Computed values

Crystal & Space group & Case & Theory & Shortest interatomic distance from V in the bulk crystal (charge state 0) [Å] & Löwdin charge of V in the bulk, charge state 0 [e] & Hirshfeld magnetic moment of V in the bulk in charge state 0 [μ_B] & Defect-induced volume change upon relaxation in the bulk, charge 0 [Å3] \\
\hline
BN & F$\bar{4}$3m, cubic & B-site V at a perfect (undissociated) screw dislocation, Burgers vector 1/2⟨110⟩, line along ⟨110⟩, lowest core structure found, one defect per 10.2 Å of line & r2SCAN meta-GGA & 1.82 & 1.09 & 1.65 & 11.0 \\